hexagonal Hf3NbC2N2 (P-6m2, no. 187) (constrained to the Hf3ZrC2N2 lattice) was studied in r²SCAN, where its density of states within about 0.2 eV of the Fermi level equals 0.237 states/eV per atom.
Within GGA-PBEsol, hexagonal MoAu3 (P6_3/mmc, no. 194) is found to have a density of states within about 0.2 eV of the Fermi level of 1.017 states/eV per atom, a shear modulus (Hill average) of 49.50 GPa, a Young's modulus (Hill average) of 137.1 GPa, an elastic constant C11 of 237.8 GPa, an elastic constant C12 of 186.2 GPa and an elastic constant C13 of 146.0 GPa.
Within HSE, trigonal NbV2RuN4 (P3m1, no. 156) is found to have a density of states within about 0.2 eV of the Fermi level of 0.442 states/eV per atom.
CaFe2SiP (I4mm) was studied in vdW-DF-cx, where its density of states within about 0.2 eV of the Fermi level equals 0.858 states/eV per atom.
Within HSE, hexagonal CSi3 (P-6m2, no. 187) is found to have a density of states within about 0.2 eV of the Fermi level of 0.094 states/eV per atom.
Within rVV10, trigonal ZrTaSeTe3 (P3m1, no. 156) (+1% equibiaxial strain in (0001), other strain components zero) is found to have a density of states within about 0.2 eV of the Fermi level of 0.545 states/eV per atom, an energy relative to the unstrained cell of 1.912 meV/atom and a mean in-plane stress, positive in tension of 1.049 GPa.
Within rVV10, orthorhombic diplatinum silicide (Immm, no. 71) is found to have a density of states within about 0.2 eV of the Fermi level of 0.412 states/eV per atom and a mean Fermi velocity of 6.956 10⁵ m/s.
B19 VPt (Pmma, no. 51) (uniaxial strain ∥ [001]: +4.5%) was studied in rVV10, where its density of states within about 0.2 eV of the Fermi level equals 1.137 states/eV per atom, its mean Fermi velocity equals 2.868 10⁵ m/s, its energy relative to the unstrained cell equals 23.98 meV/atom and its uniaxial stress, positive in tension equals 11.42 GPa.
cubic Sn7C (P-43m, no. 215) (applied [001]–[110] shear of +3%) was studied in r²SCAN, where its density of states within about 0.2 eV of the Fermi level equals 0.289 states/eV per atom, its energy relative to the unstrained cell equals 2.135 meV/atom and its shear stress equals 0.799 GPa.
monoclinic YScC (P2/m, no. 10) (uniaxial strain ∥ [010]: +2.4%) was studied in AM05, where its density of states within about 0.2 eV of the Fermi level equals 0.936 states/eV per atom, its energy relative to the unstrained cell equals 4.864 meV/atom and its uniaxial stress, positive in tension equals 3.203 GPa.
HfNiCuIn (F-43m) was studied in WC, where its density of states within about 0.2 eV of the Fermi level equals 0.418 states/eV per atom and its mean Fermi velocity equals 4.390 10⁵ m/s.
rhombohedral vanadium(IV) selenide (R3m, no. 160) was studied in DFT-LDA, where its density of states within about 0.2 eV of the Fermi level equals 0.816 states/eV per atom, its mean Fermi velocity equals 1.918 10⁵ m/s, its spin polarisation near the Fermi level equals -18.57 % and its largest spin moment on one atom equals 0.502 μB.